Compound	Space group	System	Theory	Result
Cs<sub>2</sub>UO<sub>4</sub>(100) surface	#139	4.4 Å film	r2SCAN	surface energy 0.49 J/m²
Y<sub>8</sub>P<sub>4</sub>Se<sub>3</sub>	#12	neutral point defect V<sub>P</sub> (site 2 of 3), 30-atom cell	v2-sregTM	density of states within about 0.4 eV of the Fermi level 0.433 states/eV per atom